Simulation summary

At the PET-OMat-S (machine-learned potential) level, Cu4GeTe5 [R-3m, rhombohedral] shows an elastic tensor component C44 of 36.17 GPa, a Poisson's ratio (Voigt–Reuss–Hill average) of 0.340, a longitudinal acoustic velocity (polycrystalline average) of 3.639 km/s, a polycrystalline shear wave velocity of 1.790 km/s and a Debye temperature from elastic wave velocities of 214.8 K.

According to PET-OMat-S (machine-learned potential), MoMnGe [P-62m] (remark: doubtful: it relaxed to a cell whose proportions differ from the given one's by over 8%) has an elastic tensor component C44 of 104.2 GPa, a Poisson's ratio (Voigt–Reuss–Hill average) of 0.260, a longitudinal acoustic velocity (polycrystalline average) of 4.422 km/s, a polycrystalline shear wave velocity of 2.518 km/s and a Debye temperature from elastic wave velocities of 344.7 K.

At the PET-OMAD-S (machine-learned potential) level, KAgC2 [P42/mmc] shows an elastic tensor component C44 of 0.86 GPa and a Poisson's ratio (Voigt–Reuss–Hill average) of 0.315.

At the PET-OMAD-S (machine-learned potential) level, Al2Te3 [I41md] shows an elastic tensor component C44 of 7.86 GPa, a Poisson's ratio (Voigt–Reuss–Hill average) of 0.286, a longitudinal acoustic velocity (polycrystalline average) of 2.607 km/s, a polycrystalline shear wave velocity of 1.426 km/s and a Debye temperature from elastic wave velocities of 144.9 K.

At the PET-OMat-S (machine-learned potential) level, Sc3Ag3ReSe8 [R-3m] shows an elastic tensor component C44 of 1.10 GPa and a Poisson's ratio (Voigt–Reuss–Hill average) of 0.421.

At the PBEsol level, Ru3Ta [Pm-3m, cubic] (using the VRu3 cell parameters) shows an elastic tensor component C44 of 248.0 GPa, a Poisson's ratio (Voigt–Reuss–Hill average) of 0.310, a longitudinal acoustic velocity (polycrystalline average) of 6.621 km/s, a polycrystalline shear wave velocity of 3.475 km/s and a Debye temperature from elastic wave velocities of 488.7 K.

At the CHGNet 0.3.0 (machine-learned potential) level, YKS2 [R-3m, rhombohedral] (using the KLaS2 cell parameters) shows an elastic tensor component C44 of 5.84 GPa, a Poisson's ratio (Voigt–Reuss–Hill average) of 0.281, a longitudinal acoustic velocity (polycrystalline average) of 3.342 km/s, a polycrystalline shear wave velocity of 1.845 km/s and a Debye temperature from elastic wave velocities of 198.1 K.

According to HSE06, ZnAlMn2 [P4/mmm, tetragonal] (remark: doubtful) has an elastic tensor component C44 of 72.26 GPa, a Poisson's ratio (Voigt–Reuss–Hill average) of 0.229, a longitudinal acoustic velocity (polycrystalline average) of 5.326 km/s, a polycrystalline shear wave velocity of 3.159 km/s and a Debye temperature from elastic wave velocities of 417.4 K.

At the PET-OMat-S (machine-learned potential) level, CdZn4Se4Te [R3m] shows an elastic tensor component C44 of 16.76 GPa, a Poisson's ratio (Voigt–Reuss–Hill average) of 0.315, a longitudinal acoustic velocity (polycrystalline average) of 3.780 km/s, a polycrystalline shear wave velocity of 1.962 km/s and a Debye temperature from elastic wave velocities of 221.0 K.

According to SevenNet-l3i5 (machine-learned potential), Ru8Ge [I4/mmm, tetragonal] has an elastic tensor component C44 of 82.73 GPa, a Poisson's ratio (Voigt–Reuss–Hill average) of 0.413, a longitudinal acoustic velocity (polycrystalline average) of 5.594 km/s, a polycrystalline shear wave velocity of 2.154 km/s and a Debye temperature from elastic wave velocities of 300.9 K.

According to HSE06, Au3Co [Pm-3m, cubic] (using the CoPt3 cell parameters) (remark: doubtful: the run may have ended in a false, metastable or unconverged electronic or spin state) has an elastic tensor component C44 of 1.06 GPa and a highest spin moment of any atom of 2.529 Bohr magnetons.

According to SevenNet-l3i5 (machine-learned potential), ordered TiW0.5Mo0.5Co4 [P3m1, trigonal] has an elastic tensor component C44 of 57.51 GPa, a Poisson's ratio (Voigt–Reuss–Hill average) of 0.365, a longitudinal acoustic velocity (polycrystalline average) of 6.083 km/s, a polycrystalline shear wave velocity of 2.803 km/s and a Debye temperature from elastic wave velocities of 409.2 K.